Computed values

r2SCAN with semicore states predicts that an O atom (bonded to 1 In, 1 Ga and 1 Zn at 1.81 to 2.12 Å) in melt-quenched amorphous InGaZnO4 (quench rate 270 K/ps) (defect-free, quenched sample 2) (remark: such values missed their lab check; a learned potential made the glass) has an electric quadrupole coupling constant C_Q of the O-17 nucleus of 5.31 MHz.